Simulation summary

formula & system & theory & remark & favored charge state with the Fermi energy at the 4H-SiC VBM [e] & stable defect charge in the n-type limit (E$_F$ = E$_{CBM}$) of 4H-SiC [e] \\
\hline
a Si vacancy with added 3 H near the interface of nitrided SiO2 on 4H-SiC(11-20) & 2.2 Å into the 4H-SiC from interface 1 & HISS & one site in one model; shallow levels aren't counted & 1 & -1 \\